First-principles data

Formula, Case, Functional, Remark, "Monolayer thickness (top atom of the uncoated surface to top atom of the molecules, excluding H) [angstrom]"
bare RuAl(110), "ordered monolayer of the thiol C4H10S (R-SH → RS* + ½ H2, R = butyl), 3.99 molecules per nm², 1 per cell", rev-vdW-DF2, this kind of calculation missed its lab check; r2SCAN+rVV10's magnetism here may be an artefact, 5.7
bare ZnO(10-10) in the wurtzite structure, "ordered monolayer of the alcohol C18H38O (R-OH → RO* + H*, R = octadecyl, H* on a surface anion), grafting density 2.98 molecules/nm², 1 per simulation cell", rev-vdW-DF2, this kind of calculation missed its lab check, 13.1